{"compound": "MgTiAuIn", "space_group": "P4mm", "method": "r2SCAN meta-GGA", "plasma energy [eV]": 2.73, "Fermi-surface rms average of vF [×10⁵ m/s]": 3.85, "bulk resistivity × electron mean free path [×10⁻¹⁶ Ω m²]": 27.8, "minimum plasma energy ħω_p [eV]": 2.46, "maximum Drude plasma frequency [eV]": 2.85, "resistivity–mean free path product along the best axis [×10⁻¹⁶ Ω m²]": 26.2}
{"compound": "CsNbO(SO₄)₂", "space_group": "Pnma", "method": "r2SCAN meta-GGA", "electron effective mass [m_0]": 1.80}
{"compound": "TiCuGa", "space_group": "P6₃/mmc", "method": "r2SCAN meta-GGA", "avg. spin mag. moment per Ti (own + induced) [Bohr magnetons]": 0.70}
{"compound": "Ca2Zn17", "space_group": "R-3m", "method": "r2SCAN meta-GGA", "shear modulus of elasticity [GPa]": 47.2, "elastic modulus [GPa]": 118, "ν": 0.25, "mass per unit volume [g/cm^3]": 6.59, "K [GPa]": 79.9, "universal elastic anisotropy index": 0.07}
{"compound": "Mg₂RuIn", "space_group": "Imm2", "method": "r2SCAN meta-GGA", "ruthenium 4d density of states at the Fermi energy per eV per ruthenium atom": 0.51, "indium 5s density of states at the Fermi energy per eV per indium atom": 0.034, "indium 5p density of states at the Fermi energy per eV per indium atom": 0.18}
{"compound": "ScO", "space_group": "Pmmn", "method": "r2SCAN meta-GGA", "perceptual lightness L*": 54, "CIELAB red-green coordinate a*": 10, "color parameter b*": 13, "CIE 1976 a,b chroma": 17}
{"compound": "Sr2LaIn2Sb4", "space_group": "C2/m", "method": "r2SCAN+rVV10", "shear modulus of elasticity [GPa]": 8.8, "elastic modulus [GPa]": 24.2, "ν": 0.38, "mass per unit volume [g/cm^3]": 5.83, "K [GPa]": 33.8, "universal elastic anisotropy index": 12}
{"compound": "YAs2O4Cl", "space_group": "P4212", "method": "r2SCAN shifted to the HSE06 gap", "refractive index for 589 nm light polarised normal to the c axis": 2.17, "index of refraction for c-polarized light (589 nm)": 2.10}